Simulation summary

B3LYP-D4/C-PCM with no outer waters predicts that aqueous [CoCl2(OH)(H2O)2]⁻ (trigonal bipyramidal, quartet) has a bond length from Co to Cl of 2.348 Å, a bond length from Co to hydroxide of 1.918 Å, a shortest bond length from Co to water of 2.172 Å and a longest bond length from Co to water of 2.444 Å.